crystal & case & theory & remark & result \\
\hline
bare W(110) & reaction [C5H14NSi]* + Y(MeCp)3 → MeCp* + [C5H14NSi]Y(MeCp)2* (Y(MeCp)3 = tris(methylcyclopentadienyl)yttrium) at a full inhibitor layer of (dimethylamino)trimethylsilane (bound by SiMe3(NMe2) → SiC5H14N* + ½ H2; 2.0 per nm²), 1.48 nm² cell, gas at 10 Pa & transition-state theory on r2SCAN+rVV10 & not checked against measurements; from a constrained structure, not a true saddle; with estimated vibrations & log10 of the prefactor of the reaction from the adsorbed state in s⁻¹ (250 °C) 13.1; log10 of the rate constant of the reaction from the adsorbed state in s⁻¹ (250 °C) -5.3 \\
clean (0001) facet of Ru & reaction [C4H9S]* + Ta(NtBu)(NMe2)3 → NMe2* + [C4H9S]Ta(NtBu)(NMe2)2 (Ta(NtBu)(NMe2)3 = (tert-butylimido)tris(dimethylamido)tantalum) at a full inhibitor layer of butanethiol (bound by BuSH → C4H9S* + ½ H2; 5.7 per nm²), 1.57 nm² cell, gas at 10 Pa & transition-state theory on optB88-vdW//r2SCAN+rVV10 & not checked against measurements; a surface atom is drawn up, over an unknown barrier; from a constrained structure, not a true saddle; with estimated vibrations & log10 of the rate constant of the reaction from the adsorbed state in s⁻¹ (250 °C) -74.1 \\
amorphous SiO$_{2}$ film surface with an areal OH density of 4.1/nm² & reaction C2F3O2* + H2O → CF3COOH + OH* at a full inhibitor layer of CF3COOH (bound by CF3COOH + OH* → C2O2F3* + H2O; 3.4 per nm²), 1.45 nm² cell & ωB97M-V//r2SCAN+rVV10 & r2SCAN+rVV10 missed its lab check on layers' densities and losses; one patch of a glass that a learned potential made; the slab has a lower form & reaction energy (from the separated reactants to the adsorbed products) -0.38 eV; reaction energy (from the separated reactants to the separated products) 0.43 eV; reaction energy (from the separated reactants to the separated products, with the surface annealed) 0.06 eV; desorption energy of the gaseous product 0.81 eV \\
amorphous HfO2 with 6.7 OH per nm² & reaction O-H* + InCp → O-In* + CpH (InCp = (cyclopentadienyl)indium), 1.19 nm² cell, gas at 10 Pa & transition-state theory on HSE06-D3(BJ)//r2SCAN+rVV10 & r2SCAN+rVV10 missed its lab check on sticking probabilities; one patch of a glass that a learned potential made & log10 of the net rate per site in s⁻¹, ignoring competing reactions (150 °C) 1.6; log10 of the net rate per site in s⁻¹, ignoring competing reactions (250 °C) 1.3; log10 of the net rate per site in s⁻¹, ignoring competing reactions (350 °C) 1.1; log10 of the net rate per site in s⁻¹, ignoring competing reactions (450 °C) 1.0 \\
amorphous Al$_{2}$O$_{3}$ film surface with an areal OH density of 7.2/nm² & reaction O-H* + Si3H8 → O-SiH2(SiH3)* + SiH4, 1.11 nm² cell, gas at 10 Pa & transition-state theory on ωB97M-V//r2SCAN+rVV10 & r2SCAN+rVV10 missed its lab check on sticking probabilities; one patch of a glass that a learned potential made; other bonds change too; the slab has a lower form; with estimated vibrations & log10 of the reverse rate constant in s⁻¹ (250 °C) -6.9; log10 of the reaction probability per collision (250 °C) -8.3 \\
bare (100) face of TiN & Mo(CO)6 adsorbed on a full inhibitor layer of trichloro(propyl)silane (bound by Si(nPr)Cl3 → SiC3H7Cl2* + Cl*; 1.7 per nm²), 1.78 nm² cell & rev-vdW-DF2//r2SCAN+rVV10 & not checked against measurements & molecular adsorption energy (negative if bound) -0.83 eV \\
clean (111) facet of Cu & reaction Cu-[C4H11Si]* + HfCl4 → Cu-HfCl3* + [C4H11Si]Cl at a full inhibitor layer of butylsilane (bound by SiH3(nBu) → SiC4H11* + ½ H2; 6.1 per nm²), 1.48 nm² cell, gas at 10 Pa & transition-state theory on r2SCAN+rVV10 & not checked against measurements; a surface atom is drawn up, over an unknown barrier; from a constrained structure, not a true saddle; the final products' energy is unknown; with estimated vibrations & log10 of the net rate per site in s⁻¹, ignoring competing reactions (150 °C) -76.8; log10 of the net rate per site in s⁻¹, ignoring competing reactions (250 °C) -62.1; log10 of the net rate per site in s⁻¹, ignoring competing reactions (350 °C) -52.1 \\
Mo(110) + (2×1)-O(3-fold hollow) at θ = 1/2 & reaction [C4H9S]* + Ru(EtCp)2 → EtCp* + [C4H9S]Ru(EtCp) (Ru(EtCp)2 = bis(ethylcyclopentadienyl)ruthenium) at a full inhibitor layer of butanethiol (bound by BuSH → C4H9S* + ½ H2; 5.0 per nm²), 1.82 nm² cell, gas at 10 Pa & transition-state theory on rev-vdW-DF2//r2SCAN+rVV10 & not checked against measurements; no saddle was found; the products lie above the transition state; with estimated vibrations & log10 of the reaction probability per collision (250 °C) -32.7 \\